Computed values

r2SCAN run on monoclinic ordered SrI0.25Br1.75 [Cm] (remark: doubtful) finished: hole conductivity effective mass (directional harmonic mean) = 2.302 m0
PBE run on orthorhombic WHfO5 [Pmn21], -0.5% biaxial strain parallel to (010) finished: calculated band-gap energy = 0.83 eV